The nearest metal to an H on metal at an O vacancy holding one H (charge +1) in a-InGaZnO4 (cooling rate 3 K/ps) was studied in r²SCAN ΔSCF (remark: not checked against measurements; a learned potential made the glass; without the cell's charged background, about 0.2 eV higher per unit of positive charge; most sites include a lasting rearrangement of the glass), where its Ga 2p XPS binding-energy shift from the element's average in the defect-free film (mean over 9 Ga-occupied sites) equals 0.18 eV, its ΔEB(Ga 2p) relative to the Ga average in the defect-free film (minimum of 9 Ga sites) equals -0.07 eV and its maximum ΔEB(Ga 2p) over 9 Ga-occupied sites, referenced to the mean for Ga in the defect-free film equals 0.45 eV.

Within r²SCAN ΔSCF, the point defect Nb_Ga in beta-Ga2O3 (space group C2/m) (charge +2, on the Ga site with 6 O at 1.94 to 2.07 Å, atom: Ga with 6 O at 1.91 to 2.16 Å, 3.1 Å from the defect) (remark: such values missed their lab check, which had only other elements) is found to have a Ga 2p core-level shift relative to the same site in the perfect crystal of 0.95 eV, a Ga 2p XPS chemical shift vs. the mean of all gallium sites in the defect-free crystal of 0.91 eV, a Ga 2p initial-state CLS vs. the equivalent site in defect-free bulk of 0.99 eV and a screening contribution to the Ga 2p binding-energy shift with respect to the corresponding site in the pristine crystal of -0.04 eV.